crystal, space group, case, functional, ρ [g/cm3], nearest-neighbor distance averaged over all atoms [Å], shortest K–neighbor distance in the first coordination shell [Å], maximum distance from K to its first-shell neighbors [Å], perpendicular strain ε⊥ along the (001) normal [%], experimental value
perovskite KNiF3, Pm-3m, -0.75% biaxial strain in the (001) plane, DFT-r2SCAN, 4.079, 2.151, 2.803, 2.820, 0.429, "unstrained KNiF3 (perovskite, Pm-3m): density 3.978 g/cm³ (298 K, X-ray density, X-ray powder diffraction)"